Simulation summary

Compound	Symmetry	Case	Theory	Remark	Room-temperature resistivity [micro-ohm cm]	measured
rhombohedral AlTi2C	R3m	-	r²SCAN	-	14.0	AlTi2C (MAX phase): resistivity 36 μΩ cm (300 K, residual resistivity ratio 4.9)
trigonal WZrHf2N4	P3m1	-	GGA-PBEsol	-	80.3	-
trigonal CaAl2SiSn	P3m1	-	GGA-PBEsol	-	49.3	-
hexagonal Al5PdY3	P-62m	-	r²SCAN	-	23.6	-
orthorhombic HfSc2N2	Immm	-	GGA-PBEsol	-	22.8	-
tetragonal Sn2Rh	I4/mcm	on the lattice of CoSn2	GGA-PBEsol	-	12.6	-
tetragonal W3B2	P4/mbm	-	GGA-PBEsol	-	20.6	-
HfPdAgAl	F-43m	on the lattice of HfPdAgIn	r²SCAN	-	49.0	-
body-centered cubic V	-	-0.75% uniaxial strain along [111]	r²SCAN	doubtful	31.2	unstrained V (bcc, Im-3m): resistivity 19.6 μΩ cm (293 K)
trigonal NbTi2HfN4	P3m1	-	r²SCAN	-	66.9	-
ScInZr2N4	Cmmm	-	r²SCAN	-	24.2	-
IrAu3	Pm-3m	on the lattice of IrPd3	r²SCAN	doubtful	8.0	-
tetragonal CoRu2W	P4/mmm	-	r²SCAN	-	12.9	-
Zr2MoPt	Fm-3m	-	GGA-PBEsol	-	11.9	-
hexagonal Ti4AsSiN2	P-6m2	on the lattice of Ti4AuSiN2	r²SCAN	-	30.9	-
hexagonal AlV3C2	P63/mmc	-	r²SCAN	-	24.3	-